benzotriazole adsorbed on Mo(110), with half a layer of O in threefold hollows (2×1), adsorbed as the whole molecule, 0.89 per square nanometre / vdW-DF2 / length of the shortest adsorbate-to-surface N-Mo bond: 2.19 Å